Calculated properties

We ran PW91 on AgAlSSe (space group Cc) (+1.5% biaxial strain in the (010) plane) and found that its electron effective mass m* is 0.16 m_0.
We ran GGA-PBEsol on MgGeN<sub>2</sub> (space group P3m1) (remark: doubtful: the gap is so narrow that the bands may be inverted) and found that its electron effective mass m* is 0.10 m_0.
When a sheet of AlN is calculated with SCAN, the electron effective mass m* is 0.53 m_0.
We ran LDA on ordered Si<sub>2.5</sub>Ge<sub>0.5</sub>N<sub>4</sub> (space group Pm) and found that its electron effective mass m* is 0.51 m_0.
When zincblende BP (space group F-43m) is calculated with revPBE, the electron effective mass m* is 0.32 m_0. In the lab, BP (F-43m) shows an electron mass of 0.67 m_e (zincblende, 300 K).
We ran r²SCAN on LiCdPO4 (space group I-4) and found that its electron effective mass m* is 0.55 m_0.
We ran LDA on α-BeCl<sub>2</sub> (uniaxially strained by +1.5% along [001]) and found that its electron effective mass m* is 0.37 m_0.
When In3Ga2AlN6 (space group P3m1) is calculated with GGA-PBE, the electron effective mass m* is 0.09 m_0.
When LiPF<sub>6</sub> (space group R-3) is calculated with GGA-PBE, the electron effective mass m* is 0.84 m_0.
We ran PBE+D3(BJ) on W2MoS5Se (space group Cm) (+1% uniaxial strain along [010]) (remark: doubtful) and found that its electron effective mass m* is 0.59 m_0.
When cubic perovskite LaAlO<sub>3</sub> is calculated with GGA-PBE, the electron effective mass m* is 0.59 m_0.
We ran GGA-PBE on ordered Sn<sub>0.2</sub>Ge<sub>0.8</sub>Te (space group Cm) (biaxially strained by +1.2% in the (001) plane) and found that its electron effective mass m* is 0.20 m_0.
When ordered Mg<sub>0.25</sub>Zn<sub>0.75</sub>S (space group Pm) is calculated with vdW-DF-C09, the electron effective mass m* is 0.19 m_0.
We ran r²SCAN on Sc<sub>2</sub>GaAl<sub>2</sub>N<sub>5</sub> (space group R-3m) (constrained to the Sc<sub>2</sub>InAl<sub>2</sub>N<sub>5</sub> lattice) and found that its electron effective mass m* is 0.44 m_0.
We ran LDA on ZrSiC<sub>2</sub> (space group P6<sub>3</sub>mc) and found that its electron effective mass m* is 0.20 m_0.
We ran GGA-PBEsol on Al2AsSb (space group P3m1) and found that its electron effective mass m* is 0.10 m_0.
When columbite TiO<sub>2</sub> is calculated with LDA (remark: doubtful), the electron effective mass m* is 1.88 m_0. When TiO2 (anatase, I41/amd) is measured, the electron mass is 1 m_e (smallest effective mass, slightly oxygen-deficient).
When ordered Mg<sub>0.4</sub>Zn<sub>0.6</sub>O (space group Imm2) (biaxially strained by -0.5% in the (001) plane) is calculated with LDA, the electron effective mass m* is 0.25 m_0.
When Na<sub>2</sub>CO<sub>3</sub> (space group C2/m) is calculated with GLLB-SC, the electron effective mass m* is 0.67 m_0.
When Li4Cl3Br (space group C2/m) is calculated with GGA-PBEsol, the electron effective mass m* is 0.44 m_0.
We ran PBE+D3(BJ) on Br<sub>2</sub>Cl<sub>3</sub>F<sub>3</sub> (space group Cm) (-3.6% [010] uniaxial strain, lateral dimensions fixed) (remark: doubtful) and found that its electron effective mass m* is 1.00 m_0.
We ran GGA-PBE on Sc3InN4 (space group C2/m) (-0.75% uniaxial strain along [001]) and found that its electron effective mass m* is 0.41 m_0.
We ran LDA on Mg2NCl (space group R-3m) (+4.5% shear strain between [11-20] and [1-100]) and found that its electron effective mass m* is 0.23 m_0.
We ran GGA-PBEsol on InGaAlN<sub>3</sub> (space group Cm) (biaxially strained by -1.5% in the (001) plane) and found that its electron effective mass m* is 0.16 m_0.
When LiBPbO<sub>4</sub> (space group I-4) is calculated with LDA, the electron effective mass m* is 0.59 m_0.
We ran r²SCAN on SnGeSiSe<sub>6</sub> (space group Cc) and found that its electron effective mass m* is 0.39 m_0.
When ScNbO<sub>4</sub> (space group Cmmm) (strained +1.2% in shear between [100] and [001]) is calculated with SCAN, the electron effective mass m* is 0.87 m_0.
We ran GLLB-SC on Ba<sub>2</sub>ZrTiO<sub>6</sub> (space group P4/mmm) (uniaxially strained by -1% along [001]) and found that its electron effective mass m* is 0.82 m_0.
We ran GGA-PBEsol on Sr<sub>2</sub>TiSnO<sub>6</sub> (space group Amm2) (remark: doubtful) and found that its electron effective mass m* is 1.29 m_0.
When Li<sub>4</sub>ZrCO<sub>6</sub> (space group C2) (constrained to the Li<sub>4</sub>TiCO<sub>6</sub> lattice) is calculated with GGA-PBEsol, the electron effective mass m* is 1.54 m_0.
We ran GGA-PBE on PbSrSn<sub>2</sub>O<sub>6</sub> (space group Fm-3m) and found that its electron effective mass m* is 0.20 m_0.
We ran GGA-PBE on Nb<sub>2</sub>O<sub>5</sub> (space group Cmmm) (uniaxially strained by +1% along [001]) (remark: doubtful) and found that its electron effective mass m* is 0.38 m_0. Measurements on Nb2O5 (α) find an electron mass of 4 m_e (oxygen-deficient, n-type, Seebeck effect).